First-principles data

With r2SCAN+rVV10, we obtain for rhombohedral K₈H₃O (R3̄m) a formation energy of -0.42 eV per atom. Calculations on monoclinic Cd₃₁CmPTe₂₃S₈ (Cm) with r2SCAN+rVV10 yield a formation energy of -0.59 eV per atom. With r2SCAN+rVV10, we obtain for InSbO2F4 (P2/c) a formation energy of -2.29 eV per atom. With r2SCAN, we obtain for LiAgBeSiS4 (I-4) a formation energy of -0.94 eV per atom. Calculations on tetragonal Ta₂Co₂GaAs (I4̄2d) with r2SCAN yield a formation energy of -0.46 eV per atom. With r2SCAN-L, we obtain for Cu7Au5 (C2/m) a formation energy of -0.01 eV per atom. Calculations on monoclinic Mn₂Cr(BO₃)₃ (C2/c) with HSE06 yield a formation energy of -2.26 eV per atom. Calculations on monoclinic Ti₆CN₃ (P2₁/m) with r2SCAN yield a formation energy of -1.39 eV per atom. Calculations on monoclinic CuSi₂P₃ (Cc) with HSE06 yield a formation energy of -0.27 eV per atom. With r2SCAN, we obtain for TiCuGe (Pnma) a formation energy of -0.46 eV per atom. Calculations on GdBi7MnGe7Te20 (Cm) with r2SCAN+rVV10 yield a formation energy of -0.27 eV per atom. With r2SCAN+rVV10, we obtain for cubic Na₂CdF₄ (Fd3̄m) a formation energy of -2.70 eV per atom.